crystal, symmetry, system, functional, remark, result
interstitial H near the interface of pseudomorphic Si0.75Ge0.25 on Si(001), -, "6.8 Å into the Si from interface 1, bonded to 2 Si at charge +1, bonded to 1 Si at charge -1, Fermi level at the VBM of Si0.75Ge0.25, against H2 molecules", HISS, one site in one model; not checked against measurements, ΔH_f (q = +1) 0.97 eV; ΔH_f (q = 0) 1.88 eV; ΔH_f (q = -1) 2.51 eV
"MoSi2(110) surface step CH3CH2CH2CH3(a) → CH3CH2CH2CH2(a) + H(a) (tetragonal phase, Mo/Si-terminated)", -, -, RPBE//rev-vdW-DF2, not checked against measurements, ΔE_r (each adsorbed species calculated separately) 0.43 eV
Zr2InN, P63/mmc, r2SCAN structure, DFT (PBEsol), -, "product of bulk resistivity and electron mean free path for current along a, with constant mean free path 21.1 ×10⁻¹⁶ Ω m²; ρλ along the c axis at constant λ 16.3 ×10⁻¹⁶ Ω m²; constant-mean-free-path ρλ (harmonic mean over the three principal axes) 19.2 ×10⁻¹⁶ Ω m²"
IrAl, "Pm-3m, No. 221", "suspended 1.47 nm diameter [100]-oriented nanowire, wire stoichiometry Al19Ir19, 38 atoms in the 1D unit cell, temperature 300 K, axial current flow", PBEsol on rescaled r2SCAN geometries, not checked against measurements, ballistic conductance for a Fermi level shift of -0.2 eV 14.9 G₀; ballistic conductance for a Fermi level shift of -0.1 eV 14.1 G₀; ballistic conductance for a Fermi level shift of +0.1 eV 15.1 G₀; ballistic conductance for a Fermi level shift of +0.2 eV 15.0 G₀
"bare Ru(0001) versus AlN(0001), with NH2 on three in four of the top Al atoms and NH3 on the rest", -, "initial uptake of (benzene)(1,3-cyclohexadiene)ruthenium with no inhibitor, precursor at 10 Pa", transition-state theory on r2SCAN+rVV10 (no better than guessing on published processes), "this method missed its lab check on sticking probabilities; first steps on ideal surfaces, not a film's selectivity; this approach missed its lab check on selectivity; uptake on AlN may be too low; uptake on Ru(0001) may be too high", log10 of the uptake selectivity for Ru(0001) over AlN (ratio of rates) at 250 °C 23.0; log10 of the uptake selectivity for Ru(0001) over AlN (ratio of rates) at 350 °C 19.7
a-SiO2 slab with 4.1 surface OH per nm², -, "reaction [C7H17NO2Si]H* + Ru(EtCp)2 → [C7H17NO2Si]Ru(EtCp)* + EtCpH (Ru(EtCp)2 = bis(ethylcyclopentadienyl)ruthenium) at a full inhibitor layer of (3-aminopropyl)triethoxysilane (bound by APTES + H* → SiC7H18NO2* + C2H6O; 1.4 per nm²), in-plane cell area 1.45 nm², pressure of the gas 10 Pa", transition-state theory on r2SCAN+rVV10, not checked against measurements; an unconfirmed saddle; one patch of a glass that a learned potential made; the separated products may be too high; the slab has a lower form; with estimated vibrations, "log10(r_net / s⁻¹) per site at 150 °C, competing reactions neglected -28.6; log10(r_net / s⁻¹) per site at 250 °C, competing reactions neglected -22.9; log10(r_net / s⁻¹) per site at 350 °C, competing reactions neglected -19.0"
bare (001)-oriented monoclinic HfO2 surface, -, "ordered monolayer of the carboxylic acid C9H18O2 (R-COOH → RCOO* + H*, R = octyl, H* on a surface anion)", optB88-vdW on rev-vdW-DF2 geometries, "not checked against measurements; a small difference, which magnifies errors; at one density or more, includes a rearrangement of the surface", differential reaction energy per molecule from 2.53 to 3.79 molecules/nm² (negative = favorable) -2.9 eV
"reaction SiH(SiH3)(OH)-SiH3 + H2O (Si-Si cleavage, aqueous, Si cluster model)", -, associative reaction in pure water with 3 more waters included explicitly, r2SCAN-D4/SMD//B3LYP-D4, this method missed its lab check, "Gibbs free energy of the reactant complex relative to the separated reactants at 25 °C 9.4 kJ mol⁻¹; Gibbs free energy of the first intermediate (adduct) relative to the separated reactants at 25 °C 80.3 kJ mol⁻¹; G(TS2) − G(separated reactants) for the Si–Si bond-breaking step at 25 °C 99.6 kJ mol⁻¹; relative Gibbs energy ΔG of INT2 (bond cleaved, incoming group bound to the central atom, 25 °C, separated reactants as zero) 74.4 kJ mol⁻¹; free energy of the H-transfer transition state TS3 relative to the isolated reactants at 25 °C 73.6 kJ mol⁻¹; free energy of the product complex with respect to the isolated reactants at 25 °C -77.6 kJ mol⁻¹"